Formula  Symmetry  Case  Functional  Energy relative to the P-43m order [meV/atom]
orthorhombic ordered Zn0.25Cd0.75S  Amm2, orthorhombic  ordered variant in Ima2  Stillinger-Weber (force field)  2.823